| Formula | Symmetry | Method | Result |
|---|---|---|---|
| CsCaCuBr<sub>4</sub> | #11 | r²SCAN + spin-orbit coupling | valence spin splitting 0.00 meV; valence spin splitting coefficient α 0.00 eV Å; conduction spin splitting 0.00 meV; conduction spin splitting coefficient α 0.00 eV Å |
| ordered Mg<sub>2.5</sub>Zn<sub>0.5</sub>Pd | #55 | r2SCAN meta-GGA | absorption of a small sphere in water (400 to 700 nm) 19 μm²/μm³; absorption of a small sphere in water (700 to 1350 nm) 2.7 μm²/μm³ |
| Ti<sub>2</sub>MnAl<sub>3</sub> | #194 | r2SCAN meta-GGA | states at the Fermi level per eV per atom of its element (Ti 3d) 0.80; states at the Fermi level per eV per atom of its element (Mn 3d) 0.42; states at the Fermi level per eV per atom of its element (Al 3p) 0.093 |
| Na<sub>4</sub>Pu<sub>3</sub>VS<sub>8</sub> | #166 | r2SCAN meta-GGA | nearest neighbours (V–S) 2.62 Å; nearest neighbours (Pu–S) 2.76 Å; nearest neighbours (Na–S) 2.87 Å |
| Fr2AgBi | Cmcm | HSE06 hybrid DFT | calculated least direct gap 0.96 eV; calculated band gap with spin-orbit coupling 0.68 eV; calculated least direct gap with spin-orbit coupling 0.95 eV |
| BaCuScTe2Se | Cmcm | r²SCAN+rVV10 | shear modulus 31.0 GPa; Young's modulus 77.2 GPa; Poisson ratio 0.25; density 5.95 g/cm³; hydrostatic bulk modulus 50.6 GPa; universal anisotropy index 0.23 |
| Y2Fe15Al2 | R-3m | r2SCAN meta-GGA | net moment 1.9 μB/atom |
| K2Ag2NpS4 | C2/m | r2SCAN meta-GGA | sizes of spin moments (with spin-orbit coupling, Np) 2.82 μB |